First-principles data

At the GAM level, the (100) surface of Rb5H3Cl2 (space group C2/m) (18.7 Å film) (remark: doubtful: it includes the strain energy of another functional's geometry) shows a surface energy γ of 0.25 J m⁻².